Simulation summary

Within r2SCAN+rVV10, the etch step (*Ge)3GeBr + HCl(g) → (*Ge)2GeBrCl + *GeH (HCl breaking the Ge-Ge back bond) on Ge(111) with one Br bonded to every outermost Ge atom (1.25 nm^2 surface supercell) (remark: this method missed its lab check on barriers) is found to have a forward activation barrier starting from the adsorbed reactant of 3.31 eV, an apparent activation barrier relative to the separated reactants of 3.12 eV, an energy barrier for the back reaction of 1.36 eV and an effective barrier, defined as the largest rise from any state to a later state of 3.31 eV.
the breaking of the Sc-O bond in a cluster model of Sc2O3, ScF2(H2O)-OSc(OH)2(H2O), on reaction with HF2⁻ in the aqueous phase (pathway with the entering group first bound to the metal, at 1 M etchant with 3 more explicit waters) was studied in ωB97M-V/SMD//B3LYP-D4 (remark: this method missed its lab check; the metal has fewer neighbors than in many solids, so may react far more easily than its film; the metal may hold too few waters; ωB97M-V's barriers on metals are below measured ones; forms with a further bridge, which can be much lower, were left out), where its in vacuo electronic energy contribution to the free energy of activation at 25 °C equals -30.0 kJ/mol, its implicit solvation contribution to the free energy barrier at 25 °C equals 79.6 kJ/mol, its contribution of the zero-point energy change to the free energy of activation at 25 °C equals -11.8 kJ/mol, its ΔH_therm contribution to ΔG‡(25 °C) equals -2.3 kJ/mol and its entropy correction (-TΔS) to the Gibbs activation energy at 25 °C equals 3.2 kJ/mol.
Within PBEsol on HSE06 geometries, zirconium-site osmium in monoclinic ZrO2 (space group P2_1/c) (charge +1, spin 3/2, about C1 symmetry, nucleus: O with 1 Os at 2.04 Å and 3 Zr at 2.23 to 2.52 Å, 2.04 Å from the atom with the most spin) is found to have a Fermi contact hyperfine coupling a_iso of ¹⁷O of -1.70 MHz, a ¹⁷O dipolar hyperfine coupling T (A∥ = a_iso + 2T) of 3.34 MHz, a ¹⁷O quadrupole coupling constant of -3.24 MHz and a spin-up minus spin-down electron count in the atom's Voronoi cell of 0.133 electrons.
Within r2SCAN+rVV10, the band of the bend of OH bonded to two Hf (the highest in wavenumber of 4 such; one mode per cell) at the reacting site after the step O-H* + MoO2Cl2 → O-MoO2Cl* + HCl on amorphous HfO2 with 6.7 OH per nm² (1.2 nm² cell) (remark: not checked against measurements; one small patch, and a learned potential made the glass; the product may have lower forms) is found to have an IR intensity per cell with the field normal to the surface of 14 km/mol.
Within r2SCAN with a full core hole, an O atom (neighbours Ga at 1.89 Å (which has 5 O), Zn at 1.95 Å (4 O), In at 2.16 Å (6 O)) in amorphous InGaZnO4 (cooled at 3 K/ps) (defect-free, quenched sample 8, 1 eV broadening, energy scale calibrated to ZnO's measured peak) (remark: such values missed their lab check; a learned potential made the glass) is found to have a photon energy at which the O K-edge absorption cross section first reaches 0.25 Mb of 531.99 eV, an E_centroid (O K-edge XAS, 528–548 eV) of 538.71 eV, an O K-edge XAS peak position (1st of 3 peaks) of 533.6 eV, an E_peak (O K-edge XAS, 2nd of 3 peaks) of 536.4 eV and an E_peak (O K-edge absorption, peak 3 of 3) of 546.4 eV.
Within rev-vdW-DF2, the surface reaction Mo(NH2)(PF3)(ads) → Mo(NH2)(ads) + PF3(ads) on Mo/N-terminated β-Mo2N(001) (remark: this method puts whole depositions too far uphill) is found to have an energy of reaction with all species adsorbed separately of 0.38 eV.
Within transition-state theory with Eckart tunneling on CCSD(T)//ωB97X-D3(BJ), the gas-phase protolysis Al(C2H5)2(NH2) + NH3 → Al(C2H5)(NH2)2 + C2H6 (remark: the same calculation in ωB97M-V missed its lab check on rates) is found to have a log10 of the bimolecular rate constant in cm³/(molecule·s) at 100 °C (high-pressure limit) of -17.9, a log10 of the bimolecular rate constant in cm³/(molecule·s) at 200 °C (high-pressure limit) of -16.9, a log10 of the bimolecular rate constant in cm³/(molecule·s) at 300 °C (high-pressure limit) of -16.2 and a log10 of the bimolecular rate constant in cm³/(molecule·s) at 400 °C (high-pressure limit) of -15.6.
thermal ALD of W on W(110) using WF6 and HCOOH (doses: 10 Pa for 2 s then 100 Pa for 10 s, with 5 s purges) was studied in a mean-field microkinetic model on r2SCAN+rVV10//rev-vdW-DF2 (worse than guessing on published processes) (remark: this model missed its lab check; saturation is unsure, as dense layers rebuild the surface; no growth of W, with solid WO2 favoured; that may be false, as this functional puts deposition too far uphill), where its net growth per cycle (GPC) of W at 100 °C equals 0.00 atoms/nm² and its net growth per cycle (GPC) of W at 200 °C equals 0.00 atoms/nm².
Within ωB97M-V//r2SCAN+rVV10, the reaction SiH3* → SiH2* + H* (decomposition of an adsorbed fragment; the group's H moves to a surface As atom that is three or more bonds from its site, and its Si atom bonds to a surface Ga atom that is two bonds from its site) at a threefold atom at the trench's edge and the dimer atom that it bears (Ga-SiH3 and As-H) on otherwise clean GaAs(001)-β2(2×4) (2.55 nm² cell) (remark: not checked against measurements) is found to have a reaction energy of 0.98 eV.
Within DFT (r2SCAN), F interstitial at the 90° Shockley partial dislocation in Si (space group Fd-3m) (Burgers vector 1/6⟨112⟩, line along ⟨110⟩, glide plane (111), core structure: glide set, with the single-period reconstruction, one defect per 15.4 Å of line) (remark: this method missed its lab check; the clean core has a lower form, which was corrected for) is found to have a dislocation binding energy of the defect with charge +1, positive if attractive of 0.83 eV and a dislocation binding energy of the defect with charge -1, positive if attractive of 1.01 eV.
Within PW6B95-D3(BJ)//ωB97X-D3(BJ), the gas-phase ligand exchange Ti(CH3)2Cp2 + SiH2Cl2 → Ti(CH3)Cp2Cl + SiH2ClCH3 (remark: not checked against measurements; part of the path wasn't followed, so the barrier may be higher) is found to have an enthalpy barrier at 298 K with respect to the free reactants on the singlet potential energy surface of 39.6 kJ/mol.
monoclinic P21/c HfO2 co-doped with Sr (3.12%) and Ta (6.25%) on the cation sublattice (fully relaxed, single Hf29Ta2SrO64 SQS) was studied in DFT (PBEsol) (remark: not checked against measurements), where its total energy relative to the ferroelectric orthorhombic phase (Pca21) equals -54.5 meV per formula unit.
Indium-site rhenium in InAlP2 (space group P-4m2) was studied in DFT (r2SCAN) (remark: the spin is unsure), where its unpaired-electron count n_unp at a net charge of +2 equals 2, its unpaired-electron count n_unp at a net charge of +1 equals 1, its unpaired-electron count n_unp at a net charge of 0 equals 0.0, its unpaired-electron count n_unp at a net charge of -1 equals 1, its Re local moment for q = +2 (PAW sphere) equals 1.33 μB and its Re local moment for q = +1 (PAW sphere) equals 0.66 μB.
Within r2SCAN+rVV10//rev-vdW-DF2, additional Br atom adsorbed on the Si-terminated (10-12) surface of NbSi2 carrying 6.5 preadsorbed Br per nm² (cell cross-section 1.53 nm^2) (remark: the same calculation in rev-vdW-DF2 missed its lab check on clean surfaces; the surface itself rearranges) is found to have an adsorption energy (negative values indicate binding) of -2.42 eV and an adsorption energy difference from the bare surface (positive if weaker) of 0.95 eV.
Within r2SCAN+rVV10, Pt/Mo(110) (single adatom, 3% biaxial compression) is found to have a distance to the closest Mo atom at the transition state for the easiest surface hop of 2.47 Å, a height above the topmost atom of the clean surface at the saddle point of the lowest-barrier hop of 2.02 Å, a Bader charge at the transition state of the lowest-barrier hop of -0.75 e and a magnitude of the adatom's Hirshfeld magnetic moment (spin only) at the easiest hop's transition state of 0.00 μB.
Within r2SCAN+rVV10, the band of the Ga-N stretch of NH2 bonded to Ga (2 modes per cell) at the reacting site after the step N-H* + HfCl4 → N-HfCl3* + HCl on GaN(10-10) surface with each top-layer Ga capped by one NH2 and each top-layer N by one H (supercell cross-section 1.0 nm²) (remark: the product may have lower forms) is found to have a min. harmonic freq. in the band of 607 cm⁻¹, a harmonic vibrational frequency of the band's highest mode of 628 cm⁻¹, a harmonic IR band position for out-of-plane polarization of 613 cm⁻¹ and a harmonic wavenumber for an electric field parallel to the surface of 619 cm⁻¹.
A Zn atom (with a share of the trapped electrons; neighbours O at 2.01, 2.08 and 2.15 Å; nearest metal In at 2.61 Å; 5.16 Å from the defect) at interstitial H (charge -1; as a hydroxyl; nearest metals Zn at 2.3 Å, Zn at 2.5 Å, Zn at 2.5 Å, Zn at 2.5 Å and In at 2.8 Å) in a-In-Zn-O (cation ratio In:Zn = 1:5) was studied in LAK ΔSCF on r2SCAN geometries (remark: not checked against measurements; a learned potential made the glass; it may ionize in a larger cell; metals trap two of the electrons, and in HSE06 such forms are almost never as stable as charge +1; includes a lasting rearrangement of the glass; without the cell's charged background, about 0.2 eV higher per unit of positive charge), where its ΔE_B(Zn 2p) with respect to the pristine-film Zn average equals 0.13 eV.
Within harmonic transition-state theory on rev-vdW-DF2, the reaction O2* → 2 O* on Ru(10-15) precovered with 8.9 O per nm² (1.35 nm² cell) (remark: this method missed its lab check on clean surfaces' barriers; the layer rearranges into a higher form than its reference, and a lower one may exist; the search may have missed a lower arrangement of the layer) is found to have a log10 of the reverse rate constant in s⁻¹ at 300 °C, per site at unit coverages of -9.0.
Within DFT (r2SCAN), cleavage along the (0001) plane of ZnS (space group P6_3mc) (wurtzite, stepped cut, in-plane cell a = 7.62 Å, b = 7.62 Å, γ = 60°) (remark: not checked against measurements; may depend on the slab's thickness) is found to have a Griffith work of fracture after relaxation (both fracture surfaces together, lowest-energy structure identified by r2SCAN) of 1.533 J m⁻².
Si3H8(a) → SiH3SiH2(a) + SiH3(a) on Si-terminated NiSi2(111) with 7.8 adsorbed CO per nm² (cell cross-section 1.15 nm^2) was studied in harmonic transition-state theory on r2SCAN+rVV10//rev-vdW-DF2 (remark: the same calculation in rev-vdW-DF2 missed its lab check on clean surfaces' barriers; the surface itself rearranges; the layer rearranges into a lower form than its reference; an adsorbed state may be short-lived; the layer has a lower arrangement that the search missed; counts from the reactant's rearranged layer; the top may be too high, as its layer is in a higher form than the reactant's; the layer is metastable; only an estimate, as no saddle converged), where its base-10 logarithm of the forward reaction rate constant in s⁻¹ at 200 °C equals -5.4, its base-10 logarithm of the forward reaction rate constant in s⁻¹ at 300 °C equals -2.5 and its base-10 logarithm of the forward reaction rate constant in s⁻¹ at 400 °C equals -0.4.
Within DFT (r2SCAN), MgZnO2 (Pmc21) with Ge on 12.5% of the Mg sites (2.6×10²¹ cm⁻³) (ordered alloy, periodic array of neutral dopants, at the undoped r2SCAN lattice, no spin-orbit coupling) (remark: not checked against measurements; the host is distorted throughout the cell) is found to have a ratio of doped to pristine conduction band velocity where E_F would lie with one electron per dopant, corrected for the array's zone folding of 0.77, a spectral weight of the unfolded conduction band at the level corresponding to one electron per dopant of 77 %, a Ge contribution to the conduction band at the energy reached by filling it with one electron per dopant of 7.7 % and a contribution of the replaced host atom to the conduction band before doping, at the Fermi level for one electron per dopant of 1.0 %.
[Hg(SO4)(OH)(H2O)2]⁻ in aqueous solution (distorted seesaw, singlet, ligand bound by 1 sulfuryl O; ligand, in any protonation state: sulfate) was studied in B3LYP-D4/C-PCM with no outer waters, where its highest harmonic vibrational frequency equals 3815 cm⁻¹.
Within PBEsol on rescaled r2SCAN geometries (VASP), C substituting for B at the (111) coherent twin boundary in BAs (space group F-43m) (rotational twin, q = +1, referenced to the corresponding bulk site on the polar fault's low-energy side) (remark: not checked against measurements; uncertain by about 0.005 eV from the potential step across the fault) is found to have a site energy at 1.1 Å from the fault center toward the anion face (hexagonal stacking) of 0.007 eV and a site energy ΔE in a cubic stacking environment, 1.7 Å from the centre of the planar defect towards the cation-terminated face of 0.051 eV.
Within DFT (r2SCAN), silicon-site silver in quartz (SiO2) (space group P3_221) (net magnetization 1 μB (q = -2), 0 μB (q = -3), metastable geometry for q = -3) (remark: an unsure charge correction; such values missed their lab check) is found to have a relaxation energy in charge state -2, from the equilibrium geometry of charge state -3 of 1.66 eV and a relaxation energy in charge state -3, from the equilibrium geometry of charge state -2 of 1.26 eV.
the second intermediate in the aqueous cleavage of the Si-O bond of SiF3-OSn(OH)3 (a cluster model of a silicate of Sn) by HF2⁻ (3 further explicit waters, etchant at 1 mol/L, associative path; at this point: adduct) was studied in B3LYP-D4/C-PCM, where its distance between the central Si and the leaving O equals 1.692 Å.
Within HSE06 on r2SCAN+rVV10 geometries, antipolar orthorhombic (Pbca) HfO2 with Si on 3.12% of the cation sites and Ti on 3.12% of the cation sites (stress-free, one quasi-random Hf30SiTiO64 cell) (remark: not checked against measurements) is found to have a calculated bandgap (counting any defect levels) of 4.63 eV.
Within B3LYP-D4/C-PCM with no outer waters, aqueous [Ag(C2O4)2]³⁻ (roughly T-shaped, singlet, ligand bound by 3 carboxyl O; ligand, in any protonation state: oxalate) is found to have a highest harmonic vibrational frequency of 1619 cm⁻¹.
Within DD-r2SCAN, oxygen-site carbon in MgO (space group Fm-3m) (net magnetization 1 μB (q = +3), 2 μB (q = +2), metastable geometry for q = +3) (remark: it has rearranged away from the named sites; one charge is never the lowest (negative U); one vibration describes it poorly; such values missed their lab check) is found to have a S (q = +3, from the q = +2 geometry) of 66, a ħω_eff, charge state q = +3, along the +3/+2 configuration coordinate of 25 meV, a S (q = +2, from the q = +3 geometry) of 80, a ħω_eff, charge state q = +2, along the +3/+2 configuration coordinate of 30 meV and a free-to-bound emission linewidth at 0 K (electron capture in charge state +3) of 0.58 eV.
Within rev-vdW-DF2, an ordered monolayer of the thiol C12H23F3S (R-SH → RS* + ½ H2, R = 12,12,12-trifluorododecyl) on bare Rh(111) (4.6 molecules per nm², 2 per cell) (remark: this kind of calculation missed its lab check) is found to have a monolayer thickness (top atom of the uncoated surface to top atom of the molecules, excluding H) of 15.2 Å.
Within RPBE//r2SCAN+rVV10, the reaction HF(g) → F(surface) + 1/2 H2(g) on F-covered Pd(111) at a coverage of 7.6 F atoms/nm², starting from the clean surface (0.79 nm^2 surface supercell) (remark: r2SCAN+rVV10 missed its lab check; a rebuilt layer, which a real surface needn't reach; its electronic state is in doubt; r2SCAN+rVV10's magnetism here may be an artefact) is found to have a mean reaction energy between zero coverage and this coverage of 0.95 eV.
RhF6 adsorbed on Al/Rh-terminated RhAl(110) precovered with 4.0 C2H5 per nm² (1.01 nm² cell) was studied in optB88-vdW//rev-vdW-DF2 (remark: the same calculation in rev-vdW-DF2 missed its lab check on clean surfaces; the layer rearranges into a higher form than its reference, and a lower one may exist; an adsorbed state may be short-lived; it may split as it lands), where its adsorption energy (negative values indicate binding) equals -7.18 eV.
Within HSE06 on r2SCAN geometries, InSb (F-43m) with Be on 3.12% of the In sites (4.5×10²⁰ cm⁻³) (periodic array of neutral dopants, at the undoped r2SCAN+rVV10 lattice, no spin-orbit coupling) (remark: this method missed its lab check) is found to have an absorption-edge blueshift of 0.409 eV, a hole optical effective mass of 0.376 m0 and a Drude plasma frequency of 1.29 eV.